Simulation summary

compound; space group; system; lab value; theory; remark; result
ordered GeS0.6Se0.4; R-3m; -; -; r2SCAN; -; formation energy per atom -0.14 eV per atom
MoNbRuCu; P2/m; -; -; HSE06; without LO-TO splitting; top zone-centre optical mode 252 cm⁻¹
CsVOBrCl3; P1; +1% biaxial strain in the (100) plane; -; PBEsol; -; cell volume per atom 28.3 Å3/atom
ordered WSi0.5Ge1.5; Amm2; -; -; PBEsol; -; bulk resistivity at room temperature 28.8 μΩ-cm
L12 Fe3Al; Pm-3m; -; Fe3Al (Fm-3m): saturation moment per atom 1.3 μB; LDA; -; magnetization M 1.67 μ_B/atom
MgAu2Al; Fm-3m; -; -; PBEsol+SOC; -; calculated band-gap energy 0.00 eV
CaTiNiAs2; I-4m2; -; -; PET-OMat-S (machine-learned potential); -; "C44 12.80 GPa; Poisson's ratio νH in the Hill approximation 0.368; aggregate compressional wave velocity VP 4.243 km/s; polycrystalline transverse sound velocity 1.941 km/s; Debye characteristic temperature from elastic data 243.1 K"
Sc6Ir3Cu2Ag; Immm; -; -; PET-OMat-S (machine-learned potential); -; "polycrystalline transverse sound velocity 2.282 km/s; Debye characteristic temperature from elastic data 294.1 K"
Ni2Ga2Al; P-3m1; +1% biaxial strain in the (0001) plane; -; HSE06; -; "N(E) within ~0.2 eV of EF 0.220 states/eV per atom; mean in-plane stress (negative in compression) 2.722 GPa"
TiCo2Al3; P4/mmm; -; -; PBEsol+SOC; -; N(E) within ~0.4 eV of EF 0.620 states/eV per atom
KNa2Au3SbP; R3m; -; -; LDA; -; "C44 18.90 GPa; Poisson's ratio νH in the Hill approximation 0.309; aggregate compressional wave velocity VP 2.838 km/s; polycrystalline transverse sound velocity 1.492 km/s; Debye characteristic temperature from elastic data 174.7 K"
SrMg2Lu; P4/mmm; -; -; r2SCAN; doubtful; ⟨vF⟩ 3.483 10⁵ m/s
TaMoPt2; Cmmm; -; -; r2SCAN; -; "D_calc 17.71 g cm⁻³; ⟨dNN⟩ 2.758 Å; lattice parameter a 5.516 Å; cell parameter along the b axis 8.195 Å; unit-cell edge length c 2.767 Å; average Pt-site bond length (12 nearest neighbors) 2.808 Å"
PdP2; C2/c; -; band gap 0.65 eV; r2SCAN; -; calculated band-gap energy 0.54 eV
LiTlS; P3m1; -; -; r²SCAN+D4; -; static relative permittivity 13.6
ordered Pd5Mg0.5Zn0.5; C2/m; -; -; r2SCAN; -; average Mg-site bond length (12 nearest neighbors) 2.771 Å